r2SCAN+rVV10 predicts that an isolated slab with 6 metal-atom layers built from bulk P21/c HfO2 in the (100) orientation (1 O replaced by 2 F apiece on each surface per 27 Å² cell) (remark: not checked against measurements) has a mean bond length in cation layer 1 (counted from the surface, mean of both faces) of 2.070 Å, a mean bond length in cation layer 2 (counted from the surface, mean of both faces) of 2.124 Å and a mean bond length in cation layer 3 (counted from the surface, mean of both faces) of 2.125 Å.
PBE0-D3(BJ)/SMD//B3LYP-D4 predicts that the aqueous oxidation of the Si-Si bond of SiF-Si under the dimer of a nine-atom cage cut from Si(100) and capped with H (a cluster model of silicon) by peracetic acid (3 further explicit waters, etchant at 1 mol/L, multistep oxidation) (remark: this method missed its lab check; the change with temperature is unreliable) has a log10 of the Eyring rate per bond in s⁻¹ (80 °C, 1 mol/L of etchant) of 1.3.
HSE06-D3(BJ)//r2SCAN+rVV10 with a ωB97M-V cluster correction gives the etch step (*N)2(*NH)ZrF + HF(g) + H2O(g) → (*N)2ZrF2···*NH2 + H2O(g) (HF adding across the Zr-N back bond (to *NH), with H2O as the proton's relay; Zr in place of the reacting Si atom; the site also has a dative bond to *NH) on β-Si3N4(0001) (NH2: 6.0 nm⁻², NH: 6.0 nm⁻²) (supercell cross-section 1.50 nm²) (remark: not checked against measurements) a co-adsorption energy of both molecules before reaction (negative if bound) of -1.24 eV, a reaction energy (from the separated reactants to the separated products) of -1.70 eV, a reaction energy (from the separated reactants to the adsorbed products, before desorption) of -2.03 eV and a desorption energy of the gaseous product of 0.33 eV.
r²SCAN predicts that a Ga atom (bonded to 5 O; 3.65 Å from the defect) at an O vacancy holding one H (charge -1; as H on metal; the missing O was bonded to 1 In and 2 Ga; nearest metals Ga at 1.5 Å, In at 1.6 Å, Ga at 2.3 Å, Ga at 3.3 Å and Zn at 3.6 Å) in amorphous In-Ga-Zn oxide (In:Ga:Zn = 1:4:1) (remark: not checked against measurements; a learned potential made the glass; metals trap two of the electrons, and in HSE06 such forms are almost never as stable as charge +1; without the cell's charged background, about 0.2 eV higher per unit of positive charge; with the core hole its sign may differ) has an initial-state Ga 1s binding-energy shift (relative to its element's mean in the defect-free film) of 0.60 eV and an initial-state Ga 1s binding-energy shift (relative to the same atom without the defect) of 0.02 eV.
CCSD(T)//ωB97X-D3(BJ) gives the gas-phase oxidative addition of H2 to IrCl(CO)3 to form IrH2Cl(CO)3 (remark: the same calculation in ωB97M-V missed its lab check on activation energies; its basis overbinds saddles with such heavy atoms, so the barrier is probably too low) an activation enthalpy at 298 K (from separated reactants, singlet path) of 49.6 kJ/mol.
harmonic transition-state theory on optB88-vdW//rev-vdW-DF2 gives the reaction SiCl2I(a) → SiCl2(a) + I(a) on IrSi(011), Si termination, b < a < c axis convention (remark: the same calculation in rev-vdW-DF2 missed its lab check on barriers) a log10 of the forward rate constant in s⁻¹ (200 °C) of 10.2, a log10 of the forward rate constant in s⁻¹ (300 °C) of 10.6, a log10 of the forward rate constant in s⁻¹ (400 °C) of 10.9 and a log10 of the backward rate constant in s⁻¹ (300 °C, per site at unit coverages) of 5.2.
r²SCAN predicts that Pd at the Cu(111)/TiN(111) coincidence interface with Ti-terminated TiN (energetically preferred interstitial site, solute coverage of one atom per 0.66 nm², surface unit cells matched 4:3, relative rotation 30°, -2.4% and -2.4% strain on TiN) (remark: not checked against measurements; an idealized interface, with no sites tried inside the TiN) has a segregation energy from a substitutional site in bulk Cu (negative if bound) of 1.21 eV.
PBEsol predicts that a 4-atom Cu cluster on Al(111) (unreacted with the surface) (remark: the same calculation in r2SCAN+rVV10 missed its lab check) has an energy of the heaped or upright form less the flat-lying form of 0.88 eV.